First-principles data

the study of adsorption in HSE06+D4 (starting from r²SCAN's structures) run on ordered Ga0.5Al0.5P [P-4m2, no. 115], (112)-oriented surface finished: CO adsorption energy (HSE06+D4) = -0.70 eV